Simulation summary

sodium chloride (space group R3m, no. 160) was studied in DFT (PBEsol), where its average electron effective mass equals 0.48 m_e.

Within PET-OMat-S+D3(BJ) (machine-learned potential), In2TeS4 (space group C2/m) is found to have an isotropic shear modulus μ (Hill approximation) of 10.38 GPa, an isotropic Young's modulus in the Voigt–Reuss–Hill (VRH) scheme of 26.28 GPa and a polycrystalline Poisson's ratio ν (Hill average) of 0.266.